{"formula": "triclinic C7H5N3O6", "sg": "#2", "xc": "r²SCAN+rVV10", "C–H nearest-neighbor distance [Å]": 1.08, "O–N nearest-neighbor distance [Å]": 1.22, "minimum C–C interatomic distance [Å]": 1.38}
{"formula": "Rb2TlAlSb2", "sg": "Ibam", "xc": "r²SCAN+rVV10", "hole effective mass along the a axis [mₑ]": 0.46, "hole effective mass along the c axis [mₑ]": 0.50, "mh* (∥ b) [mₑ]": 8.9}
{"formula": "orthorhombic La1 Mg3 Pt1 Rh2 Y2", "sg": "#38", "xc": "DFT (r2SCAN)", "compression modulus [GPa]": 82}
{"formula": "triclinic C24H20I2N4O10", "sg": "#2", "xc": "r²SCAN+rVV10", "C–I nearest-neighbor distance [Å]": 2.10}
{"formula": "tetragonal Cu3 Ga4 Mg1 Sr2", "sg": "#115", "xc": "DFT (r2SCAN)", "N(EF) [per eV per atom]": 0.51}
{"formula": "orthorhombic Ba1 Ni1", "sg": "#63", "xc": "DFT (r2SCAN)", "barium 5d density of states at the Fermi energy per eV per barium atom": 0.35, "nickel 3d density of states at the Fermi energy per eV per nickel atom": 0.43}
{"formula": "tetragonal Ir2 V1 Zn1", "sg": "#123", "xc": "DFT (r2SCAN)", "λ at the reflectance dip [nm]": 490, "reflectivity at the dip wavelength [%]": 54}
{"formula": "triclinic Mo6 S4 Se4 Sr1", "sg": "#1", "xc": "DFT (r2SCAN)", "remark": "metallic, and in good metals electrons carry most of the heat", "K/G": 2.07, "longitudinal speed of sound [km/s]": 4.16, "transverse sound velocity [km/s]": 2.26, "average sound velocity [km/s]": 2.52, "T_Debye [K]": 273, "theoretical minimum κL [W/(m·K)]": 0.64}